Simulation summary

1T-CrTe2 (P-3m1, no. 164) by LDA (remark: doubtful) → magnetocrystalline anisotropy (positive for an easy axis) -0.252 meV/atom
AlB2-type CrB2 (P6/mmm) by BEEF-vdW (remark: doubtful) → magnetocrystalline anisotropy (positive for an easy axis) 0.035 meV/atom, magnetocrystalline anisotropy per volume (positive for an easy axis) 0.731 MJ/m³, orbital moment of the most magnetic element -0.020 μB